## SiO2 on Si0.5Ge0.5(001) strained to Si, Si dangling bond (backed by two Si and one Ge, a centre of the Pb family) near the interface, 0.9 Å into the Si0.5Ge0.5 from interface 1
hybrid DFT (HSE06) results
remark: one site in one model; this method failed its lab check on Si and SiC
E(0/-1) − EV, with EV of Si0.5Ge0.5: 0.30 eV